DFT results

formula, system, functional, remark, "mean ICOHP of the intact In–P back bonds before modification, for surface In bonded to 1 I of the added atoms [eV]", final-state average ICOHP of the unbroken back bonds to P of surface In atoms having 1 added I neighbours [eV]
"InP(110) surface carrying 12.2 adsorbed iodine atoms per nm², with no adsorbates beforehand", A = 1.47 nm² per surface cell, r2SCAN+rVV10, "a lower structure may exist; a rebuilt layer, which a real surface needn't reach; from a provisional projection", -4.36, -4.12